First-principles data

Al2NP [R3m] was studied in GGA-PBEsol, where its ρ equals 2.747 g/cm^3, its average nearest-neighbor distance equals 2.027 angstrom, its lattice constant a equals 3.448 angstrom, its unit-cell parameter c equals 17.43 angstrom and its average distance from the Al site to its first coordination shell equals 2.083 angstrom.
Au4InAg [R3] was studied in GGA-PBEsol, where its ρ equals 16.06 g/cm^3, its average nearest-neighbor distance equals 2.885 angstrom, its lattice constant a equals 5.016 angstrom, its unit-cell parameter c equals 14.38 angstrom and its average Ag-site bond length (16 nearest neighbors) equals 3.208 angstrom.